{"compound": "RuIr₅", "space_group": "C2/m", "system": "(100) facet, 6.6 Å thick film", "method": "LDA", "remark": "doubtful", "electronic density of states near the Fermi level (within about 0.2 eV) [states/eV per atom]": 1.331}
{"compound": "IrPt₃", "space_group": "P4/mmm", "method": "optB88-vdW", "remark": "doubtful", "mean magnitude of the group velocity on the Fermi surface [10⁵ m/s]": 3.208}
{"compound": "Pt₄Pd", "space_group": "C2/m", "method": "EAM (force field)", "average volume per atom [Å^3/atom]": 15}
{"compound": "cesium hexachlororhenate(IV)", "space_group": "Fm3̄m", "system": "Te-on-Cl substitution (Te_Cl), site fraction 1/24", "method": "PBEsol", "unit cell dimension a [angstrom]": 10.25, "mean shortest interatomic distance from the doping site [angstrom]": 2.511, "volume change per atom [%]": 0.946}